{"formula": "Ga₇NP₆", "sg": "No. 119", "xc": "hybrid DFT (HSE06)", "remark": "doubtful: it includes the strain energy of another functional's geometry", "ΔE_f [eV atom⁻¹]": -0.4}
{"formula": "cubic antiperovskite Ca₃SnO", "xc": "LAK", "ΔE_f [eV atom⁻¹]": -1.7}
{"formula": "GaB₃As₂PSb", "sg": "No. 8", "xc": "DFT (r2SCAN)", "ΔE_f [eV atom⁻¹]": 0.1}
{"formula": "HfTi₂GeO₈", "sg": "No. 35", "xc": "DFT (LDA)", "remark": "doubtful: it includes the strain energy of another functional's geometry", "ΔE_f [eV atom⁻¹]": -3.1}
{"formula": "Pt₇Ni", "sg": "No. 225", "xc": "N12", "ΔE_f [eV atom⁻¹]": 0.0}
{"formula": "TaMoCo₂", "sg": "No. 65", "xc": "DFT (r2SCAN)", "ΔE_f [eV atom⁻¹]": 0.1}
{"formula": "ordered Cs₀.₇₅Na₀.₂₅Au", "sg": "No. 221", "xc": "PBEsol+D3", "ΔE_f [eV atom⁻¹]": 0.3}
{"formula": "GeSbTe₃", "sg": "No. 160", "xc": "PET-OMAD-S (machine-learned potential)", "remark": "doubtful: it includes the strain energy of another functional's geometry", "ΔE_f [eV atom⁻¹]": -0.1}
{"formula": "LaZnAs", "sg": "No. 194", "xc": "optPBE-vdW", "ΔE_f [eV atom⁻¹]": -0.8}
{"formula": "ordered Cs₀.₂₅Li₀.₇₅Cl", "sg": "No. 65", "xc": "r2SCAN+D3(BJ)", "ΔE_f [eV atom⁻¹]": -2.0}
{"formula": "AlNbO₄ (aluminum niobate)", "sg": "No. 65", "xc": "SCAN+rVV10", "ΔE_f [eV atom⁻¹]": -3.2}
{"formula": "Ga₂TeSSe", "sg": "No. 9", "xc": "PET-OMat-S (machine-learned potential)", "ΔE_f [eV atom⁻¹]": -0.5}
{"formula": "TaPt₂", "sg": "No. 71", "xc": "PET-OMat-S (machine-learned potential)", "ΔE_f [eV atom⁻¹]": -0.8}
{"formula": "CsO₄I", "sg": "No. 216", "xc": "hybrid DFT (HSE06)", "remark": "doubtful: two programs disagree under PBEsol", "ΔE_f [eV atom⁻¹]": -0.6}
{"formula": "BaLaAuO₄", "sg": "No. 107", "xc": "r2SCAN+D4", "ΔE_f [eV atom⁻¹]": -2.1}
{"formula": "AlB₃P₂Bi₂", "sg": "No. 35", "xc": "hybrid DFT (HSE06)", "remark": "doubtful: it includes the strain energy of another functional's geometry", "ΔE_f [eV atom⁻¹]": 0.4}
{"formula": "Cd₃Zn₃Se₅Te", "sg": "No. 156", "xc": "DFT (r2SCAN)", "ΔE_f [eV atom⁻¹]": -0.7}
{"formula": "Ti2Pt2InSb", "sg": "I-42d", "xc": "PET-MAD-S 1.6+D3(BJ) (machine-learned potential)", "ΔE_f [eV atom⁻¹]": -0.8}
{"formula": "CuAl₂Se₄", "sg": "No. 121", "xc": "AM05", "ΔE_f [eV atom⁻¹]": -0.6}
{"formula": "SrSiAsP", "sg": "No. 24", "xc": "DFT (r2SCAN)", "ΔE_f [eV atom⁻¹]": -0.8}
{"formula": "IrRhAgGa", "sg": "No. 216", "xc": "RPA@r2SCAN", "ΔE_f [eV atom⁻¹]": 0.0}
{"formula": "Ti₆PtSn", "sg": "No. 200", "xc": "DFT (LDA)", "remark": "doubtful: it includes the strain energy of another functional's geometry", "ΔE_f [eV atom⁻¹]": -0.5}
{"formula": "Ta₂PtCu₃", "sg": "No. 166", "xc": "hybrid DFT (HSE06)", "ΔE_f [eV atom⁻¹]": 0.0}
{"formula": "Y₂NBi", "sg": "No. 129", "xc": "PET-OMAD-S (machine-learned potential)", "ΔE_f [eV atom⁻¹]": -1.4}
{"formula": "CaPdAuGa2", "sg": "I-4m2", "xc": "DFT (r2SCAN)", "ΔE_f [eV atom⁻¹]": -0.7}
{"formula": "MgAgS₂O₆", "sg": "No. 12", "xc": "DFT (r2SCAN)", "ΔE_f [eV atom⁻¹]": -1.4}
{"formula": "ZrHf₂Ru", "sg": "No. 99", "xc": "PET-OMAD-S (machine-learned potential)", "ΔE_f [eV atom⁻¹]": -0.3}
{"formula": "Nb₃Al₃Si₂C₄", "sg": "No. 164", "xc": "DFT (LDA)", "remark": "doubtful: it includes the strain energy of another functional's geometry", "ΔE_f [eV atom⁻¹]": -0.2}
{"formula": "TaNi₆Cd", "sg": "No. 123", "xc": "LAK", "remark": "doubtful: it includes the strain energy of another functional's geometry", "ΔE_f [eV atom⁻¹]": 0.0}
{"formula": "ordered PbSi₀.₅Ge₁.₅", "sg": "No. 44", "xc": "SOGGA11", "remark": "doubtful: it includes the strain energy of another functional's geometry", "ΔE_f [eV atom⁻¹]": 0.3}
{"formula": "YPdCd₄", "sg": "No. 216", "xc": "r2SCAN-L", "ΔE_f [eV atom⁻¹]": -0.2}
{"formula": "LaPt₂Zn₃", "sg": "No. 191", "xc": "DFT-PBEsol", "ΔE_f [eV atom⁻¹]": -0.7}